| crystal | symmetry | system | method | remark | result |
|---|---|---|---|---|---|
| Cu7Ni5 | P3m1 | manganese incorporated on the copper sublattice (site 6 of 7), x_Mn = 14.3% | DFT (r2SCAN) | - | average DOS within approximately ±0.4 eV of the Fermi level 0.791 states/eV per atom; total spin magnetic moment of the cell 6.446 μ_B; largest atomic spin magnetic moment 3.393 μ_B |
| BiMg2AsO6 | Cmcm | sulfur incorporated on the oxygen sublattice (4-fold site), on 1 of 24 sublattice sites | DFT (r2SCAN) | - | unit cell dimension a 8.008 Å; length of lattice vector b 12.32 Å; length of lattice vector c 5.493 Å; average nearest-neighbor distance at the 4-coordinate dopant site 2.483 Å; relative variation of the volume per atom 3.436 % |
| In2CuPd8 | - | (100) slab, ≈13-Å-thick layer with the outermost In substituted by Ag, indices in the ordered crystal's lattice basis | SG4 | - | workfunction 4.57 eV |
| PtAu3 | P4/mmm | - | TM | doubtful: it includes the strain energy of another functional's geometry | formation energy from the elements 0.03 eV/atom |
| HfTiAsP | P-3m1 | (11-20) surface, 7.2 Å film | DFT (r2SCAN) | - | workfunction 4.21 eV |
| Ti2ScLiO6 | R3 | hafnium incorporated on the titanium sublattice (6-fold site), on 1 of 8 sublattice sites | r2SCAN+D3(BJ) | - | ΔE_sub -1.04 eV |
| InRh2Si | P4/mmm | neutral silicon-on-indium antisite, 32-atom host supercell | DFT (r2SCAN) | - | average DOS within approximately ±0.4 eV of the Fermi level 0.339 states/eV per atom |
| Hf3Sc5N8 | R-3m | chlorine incorporated on the nitrogen sublattice (next to 2 Hf and 4 Sc), on 1 of 16 sublattice sites | DFT (r2SCAN) | - | average DOS within approximately ±0.4 eV of the Fermi level 0.235 states/eV per atom |
| monoclinic double perovskite NbInSr2O6 | - | - | HISS | - | calculated E_g (direct) 6.345 eV |
| NiBa2F6 (0001) | P-3m1 | slab thickness = 9.0 Å | hybrid DFT (HSE06) | - | largest atomic spin magnetic moment 1.778 μ_B |
| Bi2AgPt (11-20) | P-3m1 | slab thickness = 8.9 Å | hybrid DFT (HSE06) | doubtful: it includes the strain energy of another functional's geometry | E_surf 0.65 J/m2 |
| K2MnGeF6 | R-3 | Al substituting for Ge, 1 in 4 | hybrid DFT (HSE06) | doubtful | calculated E_gap (HOMO-LUMO) 0.000 eV; total spin magnetic moment of the cell 19 μ_B |